First-principles data

rev-vdW-DF2 run on SiClOCH3 adsorbate on TaSi2(10-12), Si-terminated finished: d(Si–Cl) in the adsorbate = 2.10 Å